ordered Ge0.5Si0.5O2 (Cmmm), -3% (001) biaxial strain, out-of-plane dimension fixed | rigid-ion Morse (force field) | elastic strain energy: 35.43 meV per atom | average in-plane stress (tensile positive): -23.29 GPa
ordered Rb0.5K0.5LiSe (P4mm), (110)-plane biaxial strain: +3% | r2SCAN meta-GGA | elastic strain energy: 7.263 meV per atom | average in-plane stress (tensile positive): 1.403 GPa
TaLaCa2O6 (R-3), (0001)-plane biaxial strain: -0.8% | r2SCAN+rVV10 | elastic strain energy: 1.867 meV per atom | average in-plane stress (tensile positive): -2.607 GPa
GeSi5 (I-4m2), uniaxial strain ∥ [001]: -2.4%, transverse dimensions constant | r2SCAN meta-GGA | elastic strain energy: 6.140 meV per atom | axial stress under uniaxial loading (tensile positive): -3.966 GPa
TiGeSi2O8 (Immm), (001)-plane biaxial strain: +0.8% | optB88-vdW | elastic strain energy: 2.585 meV per atom | average in-plane stress (tensile positive): 5.562 GPa
Ba2SrH3O3Br3 (R3), +1% uniaxial strain along [11-20] | SevenNet-l3i5 (machine-learned potential) | elastic strain energy: 0.225 meV per atom | axial stress under uniaxial loading (tensile positive): 0.330 GPa
Al3GaBP5 (R3m), (0001)-plane biaxial strain: +2% | DFT (PBEsol) | elastic strain energy: 8.633 meV per atom | average in-plane stress (tensile positive): 3.617 GPa
Ta2WO8 (Cm), +1.5% biaxial strain in the (001) plane | SevenNet-0 (machine-learned potential) (remark: doubtful) | elastic strain energy: 10.55 meV per atom | average in-plane stress (tensile positive): 7.659 GPa